Calculated properties

- monoclinic HfO2, substitutional S impurity at the O site complexed with a substitutional Ca impurity at the Hf site, charge +2, on the O site with 3 Hf at 2.04 to 2.14 Å, atom: S with 2 O at 1.65 to 1.67 Å, 4 Hf at 2.46 to 3.24 Å and 1 Ca at 2.82 Å, part of the defect: HSE06 ΔSCF on r²SCAN geometries (remark: such values missed their lab check, which had only other elements) core-level S 2p binding-energy shift (relative to S on O's site at charge 0) 5.25 eV